{"compound": "C on O's site near the interface of amorphous SiO2 on amorphous InGaZnO4 (model 2)", "system": "3.4 Å into the amorphous InGaZnO4 from interface 2", "method": "HISS", "remark": "one site in one model; a metastable level in HSE06; includes a wider rearrangement of the stack; the same calculation in HSE06 missed its lab check", "transition level above valence band of amorphous InGaZnO4 (+3/+2) [eV]": 2.55}